Q: What does r2SCAN ΔSCF on r2SCAN+rVV10 geometries give for a C atom (in C3H9HfO3; bonded to 3 H and O; C-O 1.40 Å; one of 2 alike) of reacted Hf(OMe)4 (split into C3H9HfO3 (on O and Si) and CH3O (on Si)) on surface of dried amorphous SiO2, with exposed Si atoms under strain and 1.4 free OH per square nanometre (coverage 0.69 per nm²) (remark: its lab check passed, but had no case like this; one small patch, and a learned potential made the glass; the surface is metastable, as it has a lower form; other products may be lower)?
A: The C 1s core-level binding energy (CLBE, from the surface's pre-adsorption vacuum level, aligned to one measured peak) is 291.67 eV.